{"formula": "FeCoPt4Ni3", "sg": "Cm, #8", "xc": "EAM (force field)", "bulk modulus K [GPa]": 208}
{"formula": "Mn2Rh3Ge", "sg": "Cmmm, #65", "xc": "r2SCAN", "bulk modulus K [GPa]": 189}
{"formula": "Sr6AlGaO2", "sg": "Fm-3m, #225", "xc": "MACE-MPA-0 (machine-learned potential)", "bulk modulus K [GPa]": 38}
{"formula": "KLiSe", "sg": "P4/nmm", "xc": "vdW-DF2", "bulk modulus K [GPa]": 25}
{"formula": "Ca4Co4SiGeN2", "sg": "C2/m", "xc": "MACE-MPA-0 (machine-learned potential)", "bulk modulus K [GPa]": 73}
{"formula": "CaPd2GaGe", "sg": "P4/nmm, #129", "xc": "PBEsol", "bulk modulus K [GPa]": 98}
{"formula": "CaOF", "sg": "C2/m, #12", "xc": "PBEsol", "bulk modulus K [GPa]": 92}
{"formula": "MgPtSn", "sg": "P-62m", "xc": "PET-OMat-S (machine-learned potential)", "bulk modulus K [GPa]": 89}
{"formula": "Y2Ni3Cu", "sg": "P63/mmc", "xc": "PET-OMat-S (machine-learned potential)", "bulk modulus K [GPa]": 109}
{"formula": "Hf2Zr2SiC2", "sg": "Cmcm", "xc": "PBEsol", "bulk modulus K [GPa]": 179}
{"formula": "Zr2Al2Si2C5", "sg": "R-3m, #166", "xc": "PET-OMat-S (machine-learned potential)", "bulk modulus K [GPa]": 185}
{"formula": "Hf3ZrN", "sg": "Pm-3m", "xc": "r2SCAN", "bulk modulus K [GPa]": 148}
{"formula": "K2Sr2STe2", "sg": "Immm", "xc": "r2SCAN", "bulk modulus K [GPa]": 23}
{"formula": "Co6NiAgCu4", "sg": "Cm, #8", "xc": "MACE-MPA-0 (machine-learned potential)", "bulk modulus K [GPa]": 151}
{"formula": "Pt4NiAlCo4", "sg": "Cmmm, #65", "xc": "PET-OMat-S (machine-learned potential)", "bulk modulus K [GPa]": 174}
{"formula": "Y2ScC", "sg": "C2/c", "xc": "PBEsol", "remark": "doubtful: it relaxed to a cell whose proportions differ from the given one's by over 8%", "bulk modulus K [GPa]": 61}